DFT results

According to GGA-PBEsol, SiO2 in P6222 (-0.8% uniaxial strain along [0001]) (remark: doubtful) has a hole eff. mass (directional harmonic avg.) of 2.912 m_e.